ordered WSe1.25Te0.75 (Cm, no. 8), +0.8% biaxial strain in the (100) plane / PBE+D3(BJ) / calculated minimum direct band gap: 1.033 eV
PtPdNi2Si4 (Pm, no. 6) / GGA-PBE / atomic volume: 13.8 Å^3/atom
HfSSe, sheet / WC (remark: doubtful) / electron affinity: 5.18 eV
ordered PbS0.25Se0.25Te0.5 (Pmm2, no. 25), +0.8% biaxial strain in the (010) plane / GFN1-xTB (tight binding) / strain energy: 2.481 meV atom⁻¹ / ⟨σ_∥⟩ (tension positive): 1.761 GPa
InBN2 (Pmmn, no. 59) / LDA / calculated band gap E_g: 0.59 eV
Rb3Sb2Cl9 (P321, no. 150), on the lattice of Cs3Sb2Cl9 / GGA-PBEsol / mean NN distance: 2.756 Å / average distance from the Rb site to its 12 nearest neighbors: 3.782 Å
KTl2AsO4 (I-42m) / PBE+D3(BJ) / calculated band gap E_g: 0.56 eV
TaSi4C5 (Imm2, no. 44) / GFN1-xTB (tight binding) / atomic volume: 11.8 Å^3/atom